Ni(PF3)4 adsorbed on Al/Ni-terminated NiAl(110) / rev-vdW-DF2 (remark: this method missed its lab check on binding energies) / Gibbs free energy change on adsorption (harmonic) at 200 °C and 10 Pa: 0.87 eV / Gibbs free energy change on adsorption (harmonic) at 300 °C and 10 Pa: 1.13 eV / Gibbs free energy change on adsorption (harmonic) at 400 °C and 10 Pa: 1.39 eV